Computed values

We ran TASK on YPSe4 (P-1) (at 0.5 GPa) and found that its theoretical band gap is 2.21 eV.
We ran LDA on calcium oxide (#194) (+1.5% biaxial (0001) strain at constant perpendicular cell length) and found that its energy relative to the unstrained cell is 5.620 meV/atom and its mean in-plane stress, positive in tension is 4.470 GPa.
When TiHfNS (#164) is calculated with LDA, the density of states within about 0.2 eV of the Fermi level is 0.409 states/eV per atom.
We ran PET-OMAD-S (machine-learned potential) on Zn4MgSe5 (#82) and found that its volume is 23.1 Å³/atom.
When Zn3CdSTe3 (#160) is calculated with r²SCAN (remark: without LO-TO splitting), the highest zone-center phonon is 256 cm-1.
We ran HSE06 on ZnCu2Y2 (#71) (remark: doubtful: it includes the strain energy of another functional's geometry) and found that its formation energy is -0.29 eV/atom.
We ran r²SCAN on Zr2N2S (P-3m1) (remark: without LO-TO splitting) and found that its highest zone-center phonon is 590 cm-1.
When barium hexafluorostannate (#225) (+0.8% biaxial strain parallel to (001)) is calculated with PBEsol, the theoretical smallest direct gap is 5.771 eV.
When Nb2WTaP4 (#42) is calculated with PBEsol, the lowest optical phonon at the zone centre (negative if imaginary) is 118.9 cm⁻¹, the electron-phonon coupling constant λ is 0.192 and the electrons' mean free path at 300 K is 12.43 nm.
When SiGe (R-3m) (-1.5% biaxial strain in the (0001) plane) is calculated with HSE06, the theoretical band gap is 0.84 eV. When Si0.5Ge0.5 (alloy, amorphous) is measured, the optical gap is 1.43 eV (film, hydrogenated a-Si,Ge:H, about 50 at.% Ge, magnetron sputtered, Tauc plot).
We ran PBEsol on AlGa2PTe3 (#8) and found that its formation energy is -0.32 eV/atom.
We ran PET-OMat-S (machine-learned potential) on Pt6MoNb (#187) and found that its transverse speed of sound in a polycrystal is 2.256 km/s and its elastic Debye temperature is 300.7 K.
When AgLiB2S4 (#82) is calculated with HSE06, the electron effective mass is 0.43 m_e.
When Cu2In2S3Te (C2) (+1.2% shear strain between [100] and [010]) is calculated with M05-2X, the theoretical smallest direct gap is 3.573 eV.
We ran r²SCAN on Mg2BN2Br (C2/c) (at 8 GPa) and found that its static dielectric constant is 9.2.
When Cd3HgS3Se (#160) is calculated with PET-OMAD-S (machine-learned potential), the elastic constant C44 is 13.60 GPa, the Poisson's ratio (Hill average) is 0.374, the longitudinal speed of sound in a polycrystal is 3.696 km/s, the transverse speed of sound in a polycrystal is 1.660 km/s and the elastic Debye temperature is 188.9 K.